Simulation summary

1. amorphous Ti62Ba19Si12Bi7 oxide: r2SCAN meta-GGA (remark: a learned potential made the glass) static k value 19.9
2. amorphous Si83Al17 oxynitride with 54% N: r2SCAN with HSE06's shift (remark: a learned potential made the glass) theoretical Tauc gap 5.02 eV, index of refraction (n) for 633 nm light 1.822
3. a-Te$_{55}$As$_{27}$Ge$_{18}$: r2SCAN+D3 (remark: a learned potential made the glass) formation energy 0.0860 eV atom⁻¹
4. amorphous As18Ge17Se65: HSE06 hybrid DFT (remark: a learned potential made the glass) theoretical E$_g$ (without band tails) 2.31 eV
5. amorphous Si83Ba17 oxide: r2SCAN with HSE06's shift (remark: a learned potential made the glass) theoretical Tauc gap 6.36 eV, index of refraction (n) for 633 nm light 1.538
6. a-SiO$_2$–Al$_2$O$_3$–TiO$_2$ (62.5 mol% SiO$_2$, 25 mol% Al$_2$O$_3$, 12.5 mol% TiO$_2$): r2SCAN with HSE06's shift (remark: a learned potential made the glass) theoretical Tauc gap 4.48 eV, index of refraction (n) for 633 nm light 1.635
7. a-Se$_{51}$Si$_{24}$Ag$_{15}$Sb$_{10}$: r2SCAN with HSE06's shift (remark: a learned potential made the glass) index of refraction (n) for 1550 nm light 2.936
8. a-Ge$_{49}$Se$_{28}$S$_{23}$: r2SCAN with HSE06's shift (remark: a learned potential made the glass; this method failed a lab check: Tauc gap, between like materials) theoretical Tauc gap 0.973 eV